DFT results

a 6-atom Ni cluster on Ti(0001) (lowest flat-lying form) was studied in PBEsol (remark: the program warned about an electronic state; the slab's magnetism may be an artefact), where its d_min(Ni-Ni) in the cluster equals 2.50 Å, its shortest distance to a surface Ti atom equals 2.28 Å, its total Hirshfeld spin moment of the cluster equals 0.0 μ_B and its binding energy of the cluster to the surface, relative to the free cluster in the same frozen geometry (positive if bound) equals 23.75 eV.
Within r²SCAN+rVV10, 6-atom Ni cluster on CH₃-covered Si(111) with full coverage of one CH₃ on each top-layer Si atom (lowest heaped or upright form) (remark: may include a change of the surface itself; an atom lies within the surface) is found to have a d_min(Ni-Ni) in the cluster of 2.29 Å, a shortest distance to a surface H atom of 1.68 Å, a Bader net charge on the supported cluster (positive = electron-deficient) of -1.52 e, a total Hirshfeld spin moment of the cluster of 0.0 μ_B and a binding energy of the cluster to the surface, relative to the free cluster in the same frozen geometry (positive if bound) of 13.54 eV.
a 3-atom Ni nanocluster on the hydroxylated α-Al₂O₃(0001) surface carrying 15.3 bridging OH per nm² (lowest heaped or upright form) was studied in r²SCAN+rVV10, where its d_min(Ni-Ni) in the cluster equals 2.18 Å, its shortest distance to a surface O atom equals 2.02 Å, its Bader net charge on the supported cluster (positive = electron-deficient) equals 0.02 e, its total Hirshfeld spin moment of the cluster equals 2.1 μ_B and its binding energy of the cluster to the surface, relative to the free cluster in the same frozen geometry (positive if bound) equals 2.12 eV.
Ni_6 on clean AlN(101̄0) (lowest heaped or upright form) was studied in r²SCAN+rVV10 (remark: the program warned about an electronic state), where its d_min(Ni-Ni) in the cluster equals 2.22 Å, its shortest distance to a surface N atom equals 1.85 Å, its Bader net charge on the supported cluster (positive = electron-deficient) equals -0.39 e, its total Hirshfeld spin moment of the cluster equals 4.3 μ_B and its binding energy of the cluster to the surface, relative to the free cluster in the same frozen geometry (positive if bound) equals 10.10 eV.
nickel cluster (n = 4) on a monolayer WSe₂ support (lowest flat-lying form) was studied in r²SCAN+rVV10 (remark: the flat form isn't level), where its d_min(Ni-Ni) in the cluster equals 2.21 Å, its shortest distance to a surface Se atom equals 2.21 Å, its Bader net charge on the supported cluster (positive = electron-deficient) equals 0.41 e, its total Hirshfeld spin moment of the cluster equals 2.2 μ_B and its binding energy of the cluster to the surface, relative to the free cluster in the same frozen geometry (positive if bound) equals 3.06 eV.
Within r²SCAN+rVV10, nickel cluster containing 6 atoms, supported on aluminum(111) (lowest flat-lying form) is found to have a d_min(Ni-Ni) in the cluster of 2.32 Å, a shortest distance to a surface Al atom of 2.22 Å, a total Hirshfeld spin moment of the cluster of 0.0 μ_B and a binding energy of the cluster to the surface, relative to the free cluster in the same frozen geometry (positive if bound) of 14.45 eV.
Within PBEsol, a 5-atom Ni cluster on bare TiN(111), ending in Ti (lowest flat-lying form) (remark: includes a change of the slab's own moment; the slab's magnetism may be an artefact) is found to have a d_min(Ni-Ni) in the cluster of 2.47 Å, a shortest distance to a surface Ti atom of 2.31 Å, a Bader net charge on the supported cluster (positive = electron-deficient) of -3.23 e, a total Hirshfeld spin moment of the cluster of 0.0 μ_B and a binding energy of the cluster to the surface, relative to the free cluster in the same frozen geometry (positive if bound) of 16.29 eV.
a 6-atom Ni cluster on bare GaN(10-10) (lowest flat-lying form) was studied in r²SCAN+rVV10 (remark: the flat form isn't level), where its d_min(Ni-Ni) in the cluster equals 2.29 Å, its shortest distance to a surface N atom equals 1.85 Å, its Bader net charge on the supported cluster (positive = electron-deficient) equals 0.76 e, its total Hirshfeld spin moment of the cluster equals 4.1 μ_B and its binding energy of the cluster to the surface, relative to the free cluster in the same frozen geometry (positive if bound) equals 11.09 eV.
Ni_3 on graphene (lowest flat-lying form) was studied in r²SCAN+rVV10, where its d_min(Ni-Ni) in the cluster equals 2.26 Å, its shortest distance to a surface C atom equals 2.03 Å, its Bader net charge on the supported cluster (positive = electron-deficient) equals 0.68 e, its total Hirshfeld spin moment of the cluster equals 2.3 μ_B and its binding energy of the cluster to the surface, relative to the free cluster in the same frozen geometry (positive if bound) equals 1.82 eV.
nickel cluster (n = 6) on a monolayer MoS₂ support (lowest flat-lying form) was studied in r²SCAN+rVV10, where its d_min(Ni-Ni) in the cluster equals 2.99 Å, its shortest distance to a surface S atom equals 2.07 Å, its Bader net charge on the supported cluster (positive = electron-deficient) equals 2.03 e, its total Hirshfeld spin moment of the cluster equals 0.0 μ_B and its binding energy of the cluster to the surface, relative to the free cluster in the same frozen geometry (positive if bound) equals 13.57 eV.